Computed values

1. M'-yttrium tantalate in No. 13: r²SCAN temperature derivative of the valence band maximum energy at 300 K without thermal expansion 0.30 meV/K, fixed-lattice zero-point renormalisation of the valence band edge 250 meV, electron–phonon renormalisation of the valence band maximum at 300 K with fixed lattice parameters 295 meV
2. ordered GeSe$_{0.75}$S$_{0.25}$ in No. 2: r²SCAN temperature derivative of the valence band maximum energy at 300 K without thermal expansion 0.07 meV/K, fixed-lattice zero-point renormalisation of the valence band edge 25 meV, electron–phonon renormalisation of the valence band maximum at 300 K with fixed lattice parameters 35 meV
3. AgCdCuSe$_{4}$Si in No. 82: r²SCAN temperature derivative of the conduction band minimum energy at 300 K without thermal expansion -0.04 meV/K, conduction band edge shift due to zero-point motion in a fixed cell -18 meV, electron–phonon renormalisation of the conduction band minimum at 300 K with fixed lattice parameters -23 meV
4. ordered Hf$_{0.5}$Zr$_{0.5}$O$_{2}$ in No. 4: r²SCAN temperature derivative of the valence band maximum energy at 300 K without thermal expansion 0.37 meV/K, fixed-lattice zero-point renormalisation of the valence band edge 259 meV, electron–phonon renormalisation of the valence band maximum at 300 K with fixed lattice parameters 316 meV